Simulation summary

Within G0W0 from r²SCAN, Zn3BeTe4 [P-43m, cubic] (start: r²SCAN) is found to have a least direct gap by G0W0 from r2SCAN of 3.15 eV and an excess of the least direct gap over the band gap by G0W0 from r2SCAN of 0.00 eV.